compound  symmetry  case  theory  result
ZrTe₅  -  2D form, isotropic in-plane strain of +0.75%  MACE-MPA-0 (machine-learned potential)  E_strained − E_unstrained 1.195 meV/atom; mean in-plane stress (σxx + σyy)/2 (negative in compression) 0.537 N/m
Cu₃Co₂  R3̄m  +1% equibiaxial strain in (0001)  PET-OMat-S (machine-learned potential)  E_strained − E_unstrained 2.356 meV/atom; average in-plane stress (σxx + σyy)/2 (tensile > 0) 3.278 GPa
TaInSr₂O₆  C2/m  +2% equibiaxial strain in (100)  DFT-PBEsol  E_strained − E_unstrained 9.635 meV/atom; average in-plane stress (σxx + σyy)/2 (tensile > 0) 5.787 GPa
Ni₅Pt₄Fe₃  Amm2  +4.5% (010) biaxial strain, out-of-plane dimension fixed  PET-OMat-S (machine-learned potential)  E_strained − E_unstrained 66.00 meV/atom; average in-plane stress (σxx + σyy)/2 (tensile > 0) 16.74 GPa
ScCu2InO4  P-3m1  +3% biaxial strain in the (0001) plane  MACE-MPA-0 (machine-learned potential)  E_strained − E_unstrained 14.04 meV/atom; average in-plane stress (σxx + σyy)/2 (tensile > 0) 5.168 GPa
NbTa₃O₁₀  Pm  -1% equibiaxial strain in (001)  DFT-PBEsol  E_strained − E_unstrained 3.812 meV/atom; average in-plane stress (σxx + σyy)/2 (tensile > 0) -4.292 GPa
Ga₄P₃Sb  Amm2  uniaxial [100] strain of +1.5%, laterally clamped  DFT-PBEsol  E_strained − E_unstrained 2.065 meV/atom; applied uniaxial stress (σ > 0 for tension) 2.009 GPa
Zr₂MgO₅  Cmcm  +1.5% (001) biaxial strain, out-of-plane dimension fixed  rigid-ion Morse (force field)  E_strained − E_unstrained 8.144 meV/atom; average in-plane stress (σxx + σyy)/2 (tensile > 0) 6.026 GPa
LuSbPNF2  Pm  +0.8% biaxial strain in the (010) plane  PET-OMat-S (machine-learned potential)  E_strained − E_unstrained 0.987 meV/atom; average in-plane stress (σxx + σyy)/2 (tensile > 0) 1.008 GPa
Ta₂ScLuO₈  P2  under uniaxial strain of +2.25% in the [001] direction  SevenNet-0 (machine-learned potential)  E_strained − E_unstrained 3.719 meV/atom; applied uniaxial stress (σ > 0 for tension) 4.349 GPa
zinc blende SiGe  -  -0.5% equibiaxial strain in (001)  Tersoff (force field)  E_strained − E_unstrained 0.513 meV/atom; average in-plane stress (σxx + σyy)/2 (tensile > 0) -0.776 GPa
Li2BeSiO4  Pc  +2.25% uniaxial strain along [010]  CHGNet 0.3.0+D3(BJ) (machine-learned potential)  E_strained − E_unstrained 1.626 meV/atom; applied uniaxial stress (σ > 0 for tension) 2.626 GPa